Calculated properties

Task: estimate the ωB97M-V//ωB97X-D3(BJ) result for bond cleavage in gaseous ReOCl₂⁻ yielding ReOCl⁻ and a neutral Cl atom (remark: not checked against measurements).
Answer: dissociation energy (T = 0 K) 4.14 eV

Task: estimate the ωB97M-V//ωB97X-D3(BJ) result for the gas-phase dissociation ZnEt2(NHMe2)⁺ → ZnEt(NHMe2) + C2H5⁺ (remark: not checked against measurements).
Answer: dissociation energy (T = 0 K) 3.86 eV